DFT results

With RPBE//rev-vdW-DF2, we obtain for Ru(C2H5)Cp adsorbed on Ru(10-11) (remark: the same calculation in rev-vdW-DF2 missed its lab check) a formation energy referenced to solid Ru and gas-phase CH4 and H2 of 7.97 eV. With DFT-PBEsol, we obtain for Fe_Ge in zinc-blende Ge0.5Si0.5 (modeled as ordered, uncharged defect) (remark: from a small supercell, whose images affect the defect strongly) an on-site IFC of Fe (isotropic) of 15.7 eV/Å². With PBE0-D3(BJ) on r²SCAN+rVV10 geometries, we obtain for the reaction Si-N + NH3 → Si-NH2 + H-N of one molecule with one Si-N bond in Si44N62H26 model of a-SiN:H with 20% hydrogen content (one representative bond, d(Si–N) = 1.71 Å, forming ∠Si–N–Si = 111° and 131°, attacked Si bound to 4 N, leaving N to 3 Si) (remark: the same calculation in r2SCAN+rVV10 missed its lab check on reaction energies; the glass is a bond-switching model; other bonds change too; the attacked bond doesn't fully break) an energy of the product minus that of the free molecule plus the empty glass of 2.04 eV. With DFT-HSE06, we obtain for Re_Ga in wurtzite GaN (P63mc) (spin state with total moment 1 μB for defect charge +3 and 2 μB for defect charge +2) (remark: such barriers missed their lab check, and real ones can be far lower) a classical activation energy for electron capture at charge +3, from the CC diagram of 1.99 eV, a Marcus activation energy for electron capture by the defect in charge state +3 of 1.85 eV, a classical thermal barrier for hole capture from the 1D configuration-coordinate model, starting charge state +2 of 0.01 eV and a Marcus barrier for hole capture in charge state +2 of 0.01 eV.